GGA-PBEsol run on tetragonal Br2 Cs2 I4 S1 (I4/mmm, #139) (remark: doubtful: the gap is so narrow that the bands may be inverted) finished: electron band mass = 0.22 m_0
r²SCAN run on trigonal Cd1 Cl6 Ir1 Rb1 (P312, #149) (remark: doubtful) finished: electron band mass = 5.01 m_0
vdW-DF-C09 run on LiLaS2 (R3m) finished: electron band mass = 0.82 m_0
HSE06+D3(BJ) run on triclinic Br1 Cs1 F3 O1 Ta1 (P1, #1) (remark: doubtful) finished: electron band mass = 1.57 m_0